Computed values

formula  symmetry  system  theory  result
tetragonal ordered Cd0.5Zn0.5S  P-4m2, #115  +2.4% biaxial strain in the (001) plane, other dimensions held  RPBE  strain energy 9.145 meV atom⁻¹; mean in-plane normal stress in the tension-positive convention 2.526 GPa
SnGeSi4  I-4m2  +4.5% biaxial strain in the (001) plane, other dimensions held  GFN1-xTB (tight binding)  strain energy 44.00 meV atom⁻¹; mean in-plane normal stress in the tension-positive convention 5.685 GPa
tetragonal BeO (beryllium oxide)  P4_2/mnm, #136  +0.75% shear strain between [100] and [001]  Tersoff (force field)  strain energy 0.231 meV atom⁻¹; shear stress σ_s 1.246 GPa
orthorhombic BN (boron nitride)  Fmm2, #42  +3% biaxial strain in the (010) plane, other dimensions held  rev-vdW-DF2  strain energy 49.66 meV atom⁻¹; mean in-plane normal stress in the tension-positive convention 27.67 GPa
zinc aluminate spinel  -  +2.4% uniaxial strain along [001], other dimensions held  PBEsol+D3  strain energy 4.856 meV atom⁻¹; σ (uniaxial, tension positive) 6.850 GPa
lonsdaleite silicon  -  +1.5% shear strain between [1-100] and [11-20]  WC  strain energy 0.923 meV atom⁻¹; shear stress σ_s 0.963 GPa
trigonal SrAlGeH  P3m1, #156  +2% biaxial strain in the (0001) plane, other dimensions held  SevenNet-0 (machine-learned potential)  strain energy 5.199 meV atom⁻¹; mean in-plane normal stress in the tension-positive convention 1.968 GPa
cubic HfPtSi  F-43m, #216  -1.5% biaxial strain in the (111) plane  RPBE  strain energy 7.777 meV atom⁻¹; mean in-plane normal stress in the tension-positive convention -4.331 GPa
tetragonal AlBN2  P-4m2, #115  +4.5% shear strain between [001] and [100]  PET-MAD-S 1.6+D3(BJ) (machine-learned potential)  strain energy 11.48 meV atom⁻¹; shear stress σ_s 10.21 GPa
tetragonal B3N2As  I-4m2, #119  +1.6% biaxial strain in the (001) plane  PET-MAD-S 1.6 (machine-learned potential)  strain energy 5.027 meV atom⁻¹; mean in-plane normal stress in the tension-positive convention 6.191 GPa
tetragonal ordered ZnS0.5Te0.5  P-4m2, #115  +3.6% biaxial strain in the (001) plane, other dimensions held  PET-OMat-S (machine-learned potential)  strain energy 21.83 meV atom⁻¹; mean in-plane normal stress in the tension-positive convention 3.616 GPa
hexagonal LiBC (lithium borocarbide)  P6_3/mmc, #194  +1% uniaxial strain along [1-100], other dimensions held  GGA-PBEsol  strain energy 1.431 meV atom⁻¹; σ (uniaxial, tension positive) 6.371 GPa
CuAu-ordered Ga0.5Al0.5N  P-4m2, #115  +0.5% biaxial strain in the (001) plane  PET-MAD-S 1.6 (machine-learned potential)  strain energy 0.482 meV atom⁻¹; mean in-plane normal stress in the tension-positive convention 1.406 GPa
cristobalite-type BPO4  I-4  +1.5% biaxial strain in the (100) plane  GGA-PBEsol  strain energy 2.672 meV atom⁻¹; mean in-plane normal stress in the tension-positive convention 2.818 GPa
AgAlS2  P3m1  +1.5% uniaxial strain along [0001], other dimensions held  MACE-MPA-0 (machine-learned potential)  strain energy 2.031 meV atom⁻¹; σ (uniaxial, tension positive) 2.264 GPa
B2AsSb  P-4m2  -0.75% biaxial strain in the (001) plane  GGA-PBEsol  strain energy 1.468 meV atom⁻¹; mean in-plane normal stress in the tension-positive convention -1.953 GPa
hexagonal close-packed rhenium  -  +1.5% biaxial strain in the (10-10) plane  PET-MAD-S 1.6 (machine-learned potential)  strain energy 9.990 meV atom⁻¹; mean in-plane normal stress in the tension-positive convention 7.343 GPa
zinc-blende GaAs  F-43m  -1.5% biaxial strain in the (001) plane  MS2  strain energy 3.039 meV atom⁻¹; mean in-plane normal stress in the tension-positive convention -1.637 GPa
2H-SnS2  P-3m1  +1.6% biaxial strain in the (0001) plane  PBE+D3  strain energy 4.769 meV atom⁻¹; mean in-plane normal stress in the tension-positive convention 2.005 GPa
cubic gallium phosphide  -  -1% biaxial strain in the (111) plane  MACE-MPA-0 (machine-learned potential)  strain energy 2.159 meV atom⁻¹; mean in-plane normal stress in the tension-positive convention -1.662 GPa
rock salt tantalum carbide  -  +0.8% biaxial strain in the (001) plane  MACE-MPA-0 (machine-learned potential)  strain energy 3.603 meV atom⁻¹; mean in-plane normal stress in the tension-positive convention 6.349 GPa
cubic perovskite lithium barium fluoride  -  +3% uniaxial strain along [001], other dimensions held  WC  strain energy 4.024 meV atom⁻¹; σ (uniaxial, tension positive) 3.829 GPa
wurtzite cadmium sulphide  P6_3mc, #186  +0.5% biaxial strain in the (0001) plane  GGA-PBEsol  strain energy 0.239 meV atom⁻¹; mean in-plane normal stress in the tension-positive convention 0.476 GPa
rock salt scandium nitride  Fm-3m, #225  -1.2% biaxial strain in the (001) plane  r2SCAN meta-GGA  strain energy 5.011 meV atom⁻¹; mean in-plane normal stress in the tension-positive convention -6.060 GPa
hexagonal Na3P  P63/mmc  +2% biaxial strain in the (0001) plane, other dimensions held  PET-MAD-S 1.6 (machine-learned potential)  strain energy 4.125 meV atom⁻¹; mean in-plane normal stress in the tension-positive convention 1.362 GPa
ceria (cerium dioxide)  Fm-3m, #225  +1.5% biaxial strain in the (001) plane, other dimensions held  MS2  strain energy 7.595 meV atom⁻¹; mean in-plane normal stress in the tension-positive convention 6.600 GPa
rock salt quicklime  Fm-3m, #225  +0.8% uniaxial strain along [111]  rigid-ion Morse (force field)  strain energy 0.333 meV atom⁻¹; σ (uniaxial, tension positive) 0.989 GPa
cubic aluminum phosphide  -  +1% biaxial strain in the (001) plane  r2SCAN meta-GGA  strain energy 1.746 meV atom⁻¹; mean in-plane normal stress in the tension-positive convention 1.354 GPa
cubic Pd (palladium)  Fm-3m, #225  +2.25% biaxial strain in the (001) plane  GFN1-xTB (tight binding)  strain energy -1.106 meV atom⁻¹; mean in-plane normal stress in the tension-positive convention 0.168 GPa
anti-rutile dititanium nitride  -  +3.6% biaxial strain in the (001) plane, other dimensions held  GFN1-xTB (tight binding)  strain energy 38.23 meV atom⁻¹; mean in-plane normal stress in the tension-positive convention 12.00 GPa
OsO2  P42/mnm  -4.5% biaxial strain in the (110) plane  PET-OMat-S (machine-learned potential)  strain energy 104.3 meV atom⁻¹; mean in-plane normal stress in the tension-positive convention -36.49 GPa
rock-salt BaTe  Fm-3m  +1.5% uniaxial strain along [001]  PBE+D3(BJ)  strain energy 2.132 meV atom⁻¹; σ (uniaxial, tension positive) 1.051 GPa